Simulation summary

Ag2GeHgS4 [I-42m, no. 121], substitutional P impurity at the S site (P_{S}), substituted fraction x = 1/16
functional: DFT-LDA
remark: doubtful: it includes the strain energy of another functional's geometry
ΔE_sub: 1.2 eV

FeScSi [P4/nmm, no. 129], substitutional Co impurity at the Fe site (Co_{Fe}), substituted fraction x = 1/8
functional: r2SCAN meta-GGA
ΔE_sub: -0.7 eV

S2Se2VW [P1, no. 1], substitutional As impurity at the S site (As_{S}) (site 4 of 4), substituted fraction x = 1/8
functional: rVV10
ΔE_sub: 2.0 eV

AuLaS2 [C2/m, no. 12], substitutional Sr impurity at the La site (Sr_{La}), substituted fraction x = 1/9
functional: r2SCAN meta-GGA
ΔE_sub: 2.2 eV

benitoite-type BaO9Si4, substitutional H impurity at the O site (H_{O}) (3-fold site), substituted fraction x = 1/18
functional: DFT (PBEsol)
ΔE_sub: 6.9 eV

Cd3Mg3Se8Zn2 [P-4, no. 81], substitutional Sb impurity at the Cd site (Sb_{Cd}) (site 2 of 2), substituted fraction x = 1/6
functional: HSE06 hybrid DFT
remark: doubtful: it includes the strain energy of another functional's geometry
ΔE_sub: 3.3 eV

2H-aluminum nitride, substitutional Na impurity at the Al site (Na_{Al}), substituted fraction x = 1/24
functional: DFT-LDA
remark: doubtful: it includes the strain energy of another functional's geometry
ΔE_sub: 7.5 eV

Ca2Ge2NiRu [P-4m2, no. 115], substitutional Co impurity at the Ru site (Co_{Ru}), substituted fraction x = 1/4
functional: DFT (PBEsol)
ΔE_sub: 0.2 eV

AuBaSn [P6_3/mmc, no. 194], substitutional Pb impurity at the Sn site (Pb_{Sn}), substituted fraction x = 1/8
functional: r2SCAN meta-GGA
ΔE_sub: 0.3 eV

γ-molybdenum monocarbide [P-6m2, no. 187], substitutional Ta impurity at the Mo site (Ta_{Mo}), substituted fraction x = 1/18
functional: r2SCAN meta-GGA
ΔE_sub: -0.3 eV

MgV2O4 [I41/amd], Ca substituting for Mg, 1 in 4
functional: HSE06 hybrid DFT
remark: not the ground state; doubtful: it includes the strain energy of another functional's geometry
ΔE_sub: -0.2 eV

AsCu3S4 [P-43m, no. 215], substitutional Co impurity at the Cu site (Co_{Cu}), substituted fraction x = 1/12
functional: DFT (PBEsol)
ΔE_sub: 0.1 eV